| compound | space group | case | theory | remark | result |
|---|---|---|---|---|---|
| monoclinic MgPbSn2Te4 | P2/m | +4.5% biaxial strain in the (001) plane, other dimensions held | DFT-PBEsol | - | wavenumber of the lowest-lying optical phonon at the Brillouin zone centre (negative if imaginary) -39.53 cm-1 |
| RuPdSi | F-43m | - | PET-OMat-S (machine-learned potential) | - | Hill-averaged shear modulus GH 65.17 GPa; Hill-averaged Young's modulus 174.9 GPa; c11 352.5 GPa; c12 100.8 GPa; c44 40.58 GPa; Hill-averaged Poisson ratio 0.342 |
| rhombohedral HgZn3S3Te | R3m | - | SevenNet-l3i5 (machine-learned potential) | - | formation enthalpy -0.52 eV/atom |
| rhombohedral AuCoO2 | R-3m | - | SevenNet-l3i5 (machine-learned potential) | - | volume per atom 12.0 A^3/atom |
| α-Si3N4 | P31c | +4.5% shear strain between [0001] and [11-20] | GFN1-xTB (tight binding) | - | strain-induced change in total energy 5.933 meV atom⁻¹; shear stress 3.699 GPa |
| LuHfNO2 | I212121 | - | LAK | doubtful: it includes the strain energy of another functional's geometry | formation enthalpy -3.09 eV/atom |
| WH | P63/mmc | - | MACE-MPA-0 (machine-learned potential) | without LO-TO splitting | top zone-centre optical mode 1220 cm-1 |
| tetragonal Hf2TiN3 | I4/mmm | - | vdW-DF-cx | - | volume per atom 11.0 A^3/atom |